{"formula": "Cs3Fr2HBr4", "sg": "Cm", "xc": "HSE06", "remark": "doubtful: it includes the strain energy of another functional's geometry", "mixing enthalpy with respect to I4/m Fr5HBr4 and I4/m Cs5HBr4 [meV atom⁻¹]": 0.814}